At the r2SCAN meta-GGA level, HfSe (P4/nmm) shows a formation energy of -1.18 eV per atom.
At the HSE06 hybrid DFT level, Sr$_6$CdSn(BO$_3$)$_6$ (R$\bar{3}$) shows a theoretical band gap of 5.58 eV.
According to r2SCAN meta-GGA, Ca$_{24}$FeRu$_5$O$_{36}$ (P$\bar{3}$) (remark: the magnetic order is undecided) has a largest atomic moment of 3.86 μB, a magnetisation of 0.00 T, a size of the spin polarisation at Fermi level of 0.00 % and a lead of parallel spins over the best other order of -7 meV per magnetic atom.
At the r2SCAN meta-GGA level, Sr$_6$P$_3$N (P2$_1$/c) shows a magnetic moment of 0.00 μB per atom.
According to r²SCAN+rVV10, Au$_3$TiTe$_4$ (P$\bar{4}$3m) has a theoretical band gap of 0.00 eV.
At the r2SCAN meta-GGA level, a (11$\bar{2}$2) slab of Hf$_4$Al$_3$ (P6/mmm) shows a surface energy of 2.19 J/m².
At the r²SCAN+rVV10 level, a (331) slab of cubic cadmium monosulfide (F$\bar{4}$3m) shows a surface energy of 0.72 J/m².
At the r²SCAN+rVV10 level, Hf$_3$Zn$_3$O (Fd$\bar{3}$m) shows a magnetic moment of 0.03 μB per atom.
According to r2SCAN meta-GGA, the (111) surface of Pd3In (Pm-3m) has an adsorption energy of H by r2SCAN of -0.63 eV, an adsorption energy of CO by r2SCAN of -1.984 eV and an adsorption energy of H less that of CO by r2SCAN of 1.36 eV.
According to r2SCAN meta-GGA, A15 triniobium germanide has a density of 8.57 g/cm³, an energy above competing phases of 50 meV/atom, a cohesive energy of 6.11 eV/atom and a states at Fermi level of 1.33 per eV per atom. Experimentally, it has a density of 8.47 g/cm³ (β-W type, X-ray density).
According to r²SCAN+rVV10, a (001) slab of Hg$_3$BeSe$_4$ (I$\bar{4}$2m) has a surface energy of 0.34 J/m².
At the r2SCAN meta-GGA level, YRu$_2$SiC (Cmcm) shows a density of 7.36 g/cm³, an energy above competing phases of -75 meV/atom, a cohesive energy of 6.49 eV/atom and a states at Fermi level of 0.45 per eV per atom.
According to r2SCAN meta-GGA, a (111) slab of Fe$_2$CoGa (F$\bar{4}$3m) has a surface energy of 2.19 J/m².
According to r²SCAN+rVV10, a (001) slab of manganese(II) selenite (MnSeO$_3$) (Pnma) has an ionization energy of 5.42 eV.
At the HSE06 hybrid DFT level, trigonal Bi$_2$Ge$_2$Te$_5$ shows a theoretical least direct gap of 1.05 eV and a theoretical band gap with spin-orbit coupling of 0.13 eV.
According to r2SCAN meta-GGA, a P interstitial in Ti$_6$N (P$\bar{3}$1m) has a binding energy of one added P atom of 1.35 eV, a volume that one added P atom takes up of 18.0 Å³ and a change of the cell's net moment with one P atom added of 0.00 μB.
According to r²SCANh, Zn$_3$Te$_2$Se (Cc) has a magnetic moment of 0.00 μB per atom.
At the r2SCAN meta-GGA level, a (001) slab of BaAu$_2$P$_4$ (Fddd) shows an ionization energy of 2.34 eV.
At the r²SCAN+rVV10 level, Ge5Te7 (C2/m) shows a shear modulus of 13 GPa and a Young's modulus of 34 GPa.
According to r2SCAN meta-GGA, a (211) slab of La$_2$Pt$_2$O$_7$ (Fd$\bar{3}$m) has a work function of 4.74 eV.
According to RPBE, a (01$\bar{1}$3) slab of Ag$_7$Al$_2$ (P$\bar{3}$m1) (remark: on (01−13), C next to Ag, O to Ag and Al) has a barrier to splitting gaseous CO2 in RPBE of 1.059 eV, an energy of CO2's fragments side by side in RPBE of 0.76 eV and a transition-state energy for splitting CO2 in RPBE of 1.06 eV.
According to r2SCAN meta-GGA, a (001) slab of Os$_2$Ir (Cmcm) has a surface energy of 3.01 J/m².
At the r2SCAN meta-GGA level, interstitial F in Fe2Co3 (I4/mmm) (remark: with a doubt in its output) shows a binding energy of one added F atom of -1.07 eV.
According to r2SCAN meta-GGA, HfMoO$_4$ (Cmmm) has a density of 7.78 g/cm³, an energy above competing phases of 128 meV/atom and a cohesive energy of 6.72 eV/atom.
According to r2SCAN meta-GGA, Ti$_2$Si (P$\bar{6}$2m) has a magnetic moment of 0.00 μB per atom.
According to r2SCAN meta-GGA, GdNiGe3 (Cmmm) has a largest atomic moment of 7.10 μB, a magnetisation of 0.00 T, a size of the spin polarisation at Fermi level of 0.00 % and a lead of parallel spins over the best other order of -8 meV per magnetic atom.
According to DFT-LDA, YTa$_3$N$_6$ (P2$_1$/m) has a formation energy of -1.50 eV per atom.
At the r2SCAN meta-GGA level, Zr$_5$Ge$_2$ (C2/c) shows a volume of 21.1 Å³ per atom.
According to r2SCAN meta-GGA, Pd6CdZn3 (P21/m) (face: (3 1 -1)) has a surface energy of the lowest termination of (31−1) of 1.28 J/m² and a work function of the lowest termination of (31−1) of 4.53 eV.
At the B3LYP level, Ba$_7$SrW$_8$O$_{32}$ (I$\bar{4}$) shows a density of 6.08 g/cm³ and an energy above competing phases of 3 meV/atom.
According to r2SCAN meta-GGA, L12 ZrPt$_3$ (Pm$\bar{3}$m) has a formation energy of -1.10 eV per atom. Measurements on ZrPt3 (P63/mmc) find a formation enthalpy of -552 kJ/mol (298 K).
At the r2SCAN meta-GGA level, CrMoO$_4$ (Cmmm) shows a shear modulus of 124 GPa and a Young's modulus of 318 GPa.